The reaction O-H* + (O)2HfCl2* → (O)3HfCl* + HCl (later ligand exchange; following O-H* + HfCl4 → O-HfCl3* + HCl and then O-H* + O-HfCl3* → (O)2HfCl2* + HCl; the grafted Hf is bonded to two O and one OH of the surface) on α-Al$_{2}$O$_{3}$(0001), hydroxylated, 15.3 bridging OH groups/nm² (1.37 nm² cell) was studied in transition-state theory on rev-vdW-DF2//r2SCAN+rVV10 (remark: r2SCAN+rVV10 missed its lab check on barriers; a lower path may exist; may be largely strain; the products lie above the transition state; the saddle may be that of another motion), where its common logarithm of the reaction rate constant over the barrier (s⁻¹) at T = 100 °C equals -9.4, its common logarithm of the reaction rate constant over the barrier (s⁻¹) at T = 200 °C equals -4.4, its common logarithm of the reaction rate constant over the barrier (s⁻¹) at T = 300 °C equals -1.1 and its common logarithm of the reaction rate constant over the barrier (s⁻¹) at T = 400 °C equals 1.2. Within transition-state theory on rev-vdW-DF2//r2SCAN+rVV10, the reaction NH3 → NH2* + H* (dissociative adsorption) on pristine Nb(110) surface (1.23 nm² cell) (remark: r2SCAN+rVV10 missed its lab check on barriers) is found to have a log10 k (s⁻¹) for barrier crossing from the adsorbed state, 100 °C of 6.5, a log10 k (s⁻¹) for barrier crossing from the adsorbed state, 200 °C of 7.7, a log10 k (s⁻¹) for barrier crossing from the adsorbed state, 300 °C of 8.5 and a log10 k (s⁻¹) for barrier crossing from the adsorbed state, 400 °C of 9.1. Within transition-state theory on rev-vdW-DF2//r2SCAN+rVV10, the etch step (*Ge)(*GeH)Ge(OH)2 + H2O(g) + NH3(g) → (*Ge)Ge(OH)3 + *GeH2 + NH3(g) (H2O breaking the Ge-Ge chain bond, with NH3 as the proton's relay; once the site has reacted with 1 H2O) on Ge(110) with a single hydrogen atom chemisorbed on each first-layer germanium atom (1.36 nm² cell) (remark: r2SCAN+rVV10 missed its lab check on barriers) is found to have a log₁₀ of the surface reaction rate constant k (s⁻¹) from the adsorbed state at 25 °C of -12.2, a log₁₀ of the surface reaction rate constant k (s⁻¹) from the adsorbed state at 250 °C of -1.8 and a log₁₀ of the surface reaction rate constant k (s⁻¹) from the adsorbed state at 600 °C of 3.8. The reaction O-H* + Ti(NMe2)4 → O-Ti(NMe2)3* + HNMe2 (first ligand exchange) on hydroxylated bixbyite Y$_{2}$O$_{3}$(111) (3.1 bridging OH nm⁻²) (1.94 nm² cell) was studied in transition-state theory on HSE06-D3(BJ)//r2SCAN+rVV10 (remark: r2SCAN+rVV10 missed its lab check on barriers; a higher saddle may lie on the way; other bonds change too), where its log10 k (s⁻¹) for barrier crossing from the adsorbed state, 100 °C equals -2.0, its log10 k (s⁻¹) for barrier crossing from the adsorbed state, 200 °C equals 1.3, its log10 k (s⁻¹) for barrier crossing from the adsorbed state, 300 °C equals 3.3 and its log10 k (s⁻¹) for barrier crossing from the adsorbed state, 400 °C equals 4.8. The reaction O-ZnEt* + H2O → O-Zn(OH)* + C2H6 (co-reactant's ligand exchange; following O-H* + ZnEt2 → O-ZnEt* + C2H6; the grafted Zn is bonded to one O and one OH of the surface) on hydroxylated rutile SnO2(110), with 4.7 terminal OH and 4.7 bridging OH per nm² (1.29 nm² cell) was studied in transition-state theory on r2SCAN+rVV10 (remark: this method missed its lab check on barriers; a lower path may exist; sensitive to the slab's thickness), where its log10 k (s⁻¹) for barrier crossing from the adsorbed state, 400 °C equals 5.0. Within transition-state theory on ωB97M-V//r2SCAN+rVV10, the ligand transfer O* + COCl2 → O-COCl* + Cl*, which hands Cl to a top Zr atom (originally bonded to 6 O) on bare monoclinic ZrO2(-111) (1.33 nm² cell) (remark: not checked against measurements; a lower path may exist) is found to have a log10 k (k in s⁻¹) at 150 °C, starting from the adsorbed state of 10.0, a log10 k (k in s⁻¹) at 250 °C, starting from the adsorbed state of 10.4 and a log10 k (k in s⁻¹) at 350 °C, starting from the adsorbed state of 10.7. The etch step (*C)2(*CH)CH + HF(g) + HF(g) → (*C)2(*CH)CF + HF(g) + H2(g) (HF replacing H, with a second HF as the proton's relay) on C(100)-(2×1) diamond surface bearing two H per surface dimer, one on each atom (1.01 nm² cell) was studied in transition-state theory on HSE06-D3(BJ)//r2SCAN+rVV10 with a ωB97M-V cluster correction (remark: r2SCAN+rVV10 missed its lab check on barriers; the saddle may be that of another motion), where its log₁₀ of the surface reaction rate constant k (s⁻¹) from the adsorbed state at 25 °C equals -40.2, its log₁₀ of the surface reaction rate constant k (s⁻¹) from the adsorbed state at 250 °C equals -17.4 and its log₁₀ of the surface reaction rate constant k (s⁻¹) from the adsorbed state at 600 °C equals -5.1. The etch step (*N)2(*NH)Si(OH) + HF(g) + H2O(g) → (*N)2SiF(OH)···*NH2 + H2O(g) (HF adding across the Si-N back bond (to *NH), with H2O as the proton's relay) on β-Si$_{3}$N$_{4}$(0001) with surface group densities of 6.0 nm⁻² for NH$_{2}$ and 6.0 nm⁻² for NH (1.50 nm² cell) was studied in transition-state theory on HSE06-D3(BJ)//r2SCAN+rVV10 with a ωB97M-V cluster correction (remark: r2SCAN+rVV10 missed its lab check on barriers; a proton is already shared or passed in the adsorbed state; the products lie above the transition state; this method's largest rise lies between other states), where its log₁₀ of the surface reaction rate constant k (s⁻¹) from the adsorbed state at 25 °C equals -9.9 and its log₁₀ of the surface reaction rate constant k (s⁻¹) from the adsorbed state at 250 °C equals -0.6. Within transition-state theory on HSE06-D3(BJ)//r2SCAN+rVV10 with a ωB97M-V cluster correction, the etch step (*O)3Si(OCH3) + HF(g) + H2O(g) → (*O)2SiF(OCH3) + *OH + H2O(g) (HF breaking the Si-O back bond, with H2O as the proton's relay) on α-cristobalite SiO$_{2}$(101) with a surface OCH$_{3}$ density of 4.9 nm⁻² (1.63 nm² cell) (remark: r2SCAN+rVV10 missed its lab check on barriers; the products lie above the transition state) is found to have a log₁₀ of the surface reaction rate constant k (s⁻¹) from the adsorbed state at 25 °C of -12.8, a log₁₀ of the surface reaction rate constant k (s⁻¹) from the adsorbed state at 250 °C of -2.5 and a log₁₀ of the surface reaction rate constant k (s⁻¹) from the adsorbed state at 600 °C of 2.9. The ligand transfer O* + Hacnac → O-H* + acnac* (acnac = 4-iminopent-2-en-2-olate), which hands acnac to a top Mg atom (originally bonded to 5 O) on bare MgO(100) (1.41 nm² cell) was studied in transition-state theory on ωB97M-V//r2SCAN+rVV10 (remark: not checked against measurements; the ligand ends on another atom), where its log10 k (k in s⁻¹) at 150 °C, starting from the adsorbed state equals 8.4, its log10 k (k in s⁻¹) at 250 °C, starting from the adsorbed state equals 9.2 and its log10 k (k in s⁻¹) at 350 °C, starting from the adsorbed state equals 9.8. Within transition-state theory on r2SCAN+rVV10, the reaction AsH* → As* + H* (decomposition of an adsorbed fragment; the group's H moves to a surface Si atom that is two bonds from its site) bridging the two atoms of one dimer (Si and Si) on otherwise clean Si$_{0.5}$Ge$_{0.5}$(001)-(2×1) coherently strained to Si (−2.0% strain) (2.36 nm² cell) (remark: this method missed its lab check on barriers; one random arrangement of the alloy) is found to have a common logarithm of the reaction rate constant over the barrier (s⁻¹) at T = 400 °C of 8.8, a common logarithm of the reaction rate constant over the barrier (s⁻¹) at T = 600 °C of 9.7, a common logarithm of the reaction rate constant over the barrier (s⁻¹) at T = 800 °C of 10.3 and a common logarithm of the reaction rate constant over the barrier (s⁻¹) at T = 1000 °C of 10.7. Within transition-state theory on r2SCAN+rVV10, the reaction Et* → CH2=CH2* + H* (ligand's decomposition on a metal; following C2H6 → Et* + H) on pristine Rh(111) surface (0.99 nm² cell) (remark: r2SCAN+rVV10's magnetism here may be an artefact) is found to have a common logarithm of the reaction rate constant over the barrier (s⁻¹) at T = 100 °C of 9.0, a common logarithm of the reaction rate constant over the barrier (s⁻¹) at T = 200 °C of 9.8, a common logarithm of the reaction rate constant over the barrier (s⁻¹) at T = 300 °C of 10.3 and a common logarithm of the reaction rate constant over the barrier (s⁻¹) at T = 400 °C of 10.7. Within transition-state theory on RPBE//r2SCAN+rVV10, the etch step *RuO2 + *O → RuO3(g) (the Ru is an adatom, and takes O from the terrace) on Ru(10$\bar{1}$0) with a terrace O density of 1.1 per nm² (0.92 nm² cell) (remark: not checked against measurements; a higher saddle may lie on the way; its electronic state is in doubt; r2SCAN+rVV10's magnetism here may be an artefact; the products lie above the transition state; the saddle may be that of another motion) is found to have a log10(k [s⁻¹]) of the activated step at 25 °C of 3.1, a log10(k [s⁻¹]) of the activated step at 250 °C of 7.3 and a log10(k [s⁻¹]) of the activated step at 600 °C of 9.5. Within transition-state theory on rev-vdW-DF2//r2SCAN+rVV10, the reaction O-H* + InMe3 → O-InMe2* + CH4 (first ligand exchange) on 4H-SiC(0001):OH, one OH group per outermost Si (0.98 nm² cell) (remark: r2SCAN+rVV10 missed its lab check on barriers; on the hexagonally stacked one of this polytype's two terraces) is found to have a log10 k for the surface reaction of the adsorbed reactant (k in s⁻¹, 300 °C) of 8.5 and a log10 k for the surface reaction of the adsorbed reactant (k in s⁻¹, 400 °C) of 9.1. The etch step *TaOF + *F → TaOF2(g) (the Ta is an adatom, and takes F from the terrace) on Ta(110) with a terrace F density of 7.3 per nm² (1.23 nm² cell) was studied in transition-state theory on r2SCAN+rVV10 (remark: not checked against measurements; a higher saddle may lie on the way; the products lie above the transition state), where its log10(k [s⁻¹]) of the activated step at 25 °C equals -2.3, its log10(k [s⁻¹]) of the activated step at 250 °C equals 4.3 and its log10(k [s⁻¹]) of the activated step at 600 °C equals 7.9.